Calculated properties

underdense amorphous InGaZnO4 of density 4.75 g/cm³, O atom (bonded to 2 In, 1 Ga and 1 Zn; 3.03 Å from the defect) at an O vacancy holding one H (charge -1; as H on metal; the missing O was bonded to 2 In and 1 Ga; nearest metals Ga at 1.9 Å, In at 2.0 Å, In at 2.2 Å, Zn at 3.3 Å and Zn at 3.4 Å); DFT-r2SCAN (remark: not checked against measurements; a learned potential made the glass; the structure isn't a minimum in HSE06; metals trap two of the electrons, and in HSE06 such forms are almost never as stable as charge +1; without the cell's charged background, about 0.2 eV higher per unit of positive charge; with the core hole its sign may differ); O 1s XPS binding energy shift (initial-state approximation) referenced to the mean of all O sites in the defect-free film: 0.30 eV; initial-state O 1s core-level binding energy shift relative to the same atom in the defect-free structure: -0.07 eV